Computed values

Task: estimate the HSE06, on the structure from r²SCAN+rVV10, of the electrons alone, at long wavelengths result for MgSb2Te4 (R-3m).
Answer: HSE06 birefringence 0.949 and HSE06 refractive index 4.110

Q: What does Boltzmann equation in r²SCAN+rVV10 give for BaAg2SiTe4 (I222)?
A: The average phonon linewidth-to-frequency ratio at room temperature from the Boltzmann transport equation with r2SCAN is 34.93 %.

Task: estimate the r²SCAN+rVV10 result for the (13-3) surface of CaZn2Te3 (Cc).
Answer: E_surf 0.39 J/m^2

Q: What does r²SCANh give for the potassium terbium zinc telluride KTbZnTe₃ (Cmcm, #63) (remark: 4f levels left out)?
A: The calculated electronic band gap is 2.24 eV.

Q: What does DFT-PBEsol give for L10 MnGa (P4/mmm)?
A: The maximum current spin polarization in any direction (electron–phonon scattering only) is 0.00 %, the unsigned mean current spin polarisation with phonon scattering alone is 0.00 % and the intrinsic (phonon-limited) resistivity along the easy transport direction at room temperature is 18.98 micro-ohm cm.

Q: What does DFT (r2SCAN) give for the scandium iron silicide ScFe₂Si₂ (Pbcm, #57)?
A: The incompressibility is 147 GPa.

Q: What does DFT (r2SCAN) give for Hf3SnO8 (P1) (temperature: 300, grain: 20)?
A: The lattice thermal conductivity along the most conductive direction at room temperature (BTE, r2SCAN) is 7.67 W/(m K), the isotopically pure average lattice thermal conductivity at room temperature (r2SCAN, BTE) is 6.91 W/(m K), the proportion of heat-carrying phonon scattering due to four-phonon interactions in an r2SCAN BTE calculation at room temperature is 4.5 %, the κ-weighted median phonon MFP (r2SCAN, BTE, 300 K) is 44.4 nm, the r2SCAN-BTE κl ∥ a at room temperature is 7.41 W/(m K) and the component of the lattice thermal conductivity tensor along b at room temperature (DFT-r2SCAN, BTE) is 7.39 W/(m K).

Q: What does r²SCAN+rVV10 give for the lithium copper iodide LiCu₅I₆ (P3m1, #156)?
A: The min ω_opt(Γ) is 8 1/cm and the frequency of the highest optical mode at q = 0 neglecting LO–TO splitting is 375 1/cm.

Q: What does AMSET without the carriers' screening of phonons (r²SCAN's bands fitted to HSE06's, with spin-orbit coupling) give for pyrite-type CdSe2 (Pa-3)?
A: The n-type carrier mobility at 600 K computed with AMSET is 13 cm²/Vs, the n-type PF_max at 600 K calculated with AMSET is 17.7 μW/(cm K²), the Seebeck coefficient calculated with AMSET at 600 K and an electron concentration of 10¹⁹ cm⁻³ is -462 uV/K, the peak n-type ZT at 600 K with an assumed lattice thermal conductivity is 0.69, the electron mobility μe at 600 K along the second-highest-mobility axis (AMSET) is 13 cm²/Vs and the polar optical phonon scattering rate of electrons in the pure crystal at 600 K is 191.7 per ps.

Task: estimate the r²SCAN+rVV10 result for MgNiIn₄ intermetallic (P4/mmm, #123).
Answer: second-largest principal plasma energy ħω_p as a fraction of the largest 1, integrated solar absorptance A_sol of an optically flat surface 25 %, light transmittance τv of a layer of thickness 10 nm under daylight illumination 19 %, −Re(ε)/Im(ε) at a wavelength of 633 nm 0.62, 633 nm reflectivity 70 % and reflectance contrast between polarisations at 633 nm 9 points

Task: estimate the DFT (r2SCAN) result for Tb₅AsSe₅ (C2/m, #12) (remark: 4f moments left out).
Answer: magnetization M 0.00 μB/atom

Task: estimate the DFT (r2SCAN) result for Sc2MgTi4Ir5 (Immm) (no spin).
Answer: volume per atom 15.8 Å³ per atom

Q: What does r²SCAN+rVV10 give for the hafnium indium phosphide Hf₂InP (P6₃/mmc, #194)?
A: The E_f is -0.88 eV per atom.

Task: estimate the DFT (r2SCAN) result for Li2ZnSiTe4 (I-42m).
Answer: calculated electronic band gap 1.34 eV

Task: estimate the Boltzmann equation in the hybrid HSE06, with Pt's mass set to 118.7 result for pyrochlore Pt₂Nd₂O₇ (temperature: 300, mass of: Pt, mass: 118.7).
Answer: direction-averaged lattice thermal conductivity κ_lat at room temperature from the HSE06 phonon BTE with one element's atomic mass altered 13.59 W/(m K), maximum directional κ_lat at room temperature from the phonon BTE with HSE06 force constants and an artificial mass for one element 13.59 W/(m K), smallest principal value of the HSE06 BTE lattice thermal conductivity tensor at room temperature with the mass of one element artificially altered 13.59 W/(m K), lattice thermal conductivity anisotropy ratio κ_max/κ_min at room temperature (BTE, HSE06, one element's mass changed) 1.00, average isotopically pure lattice thermal conductivity at room temperature (BTE, HSE06, atomic mass of one element changed) 13.77 W/(m K) and mean frequency-normalised phonon broadening at room temperature from HSE06 Boltzmann transport with one element's atomic mass artificially changed 1.41 %

Task: estimate the r²SCAN+DMFT at 600 K with a fixed double counting result for Fe₂CoPt₄Cu intermetallic (P4mm, #99).
Answer: relative change in ρ at one-tenth of the assumed scattering rate 12 %, S²σ (paramagnetic, DMFT, T = 600 K) 0.2 μW/(cm K²) and electronic thermal conductivity κe in the paramagnetic state at 600 K from DMFT 21.5 W/(m K)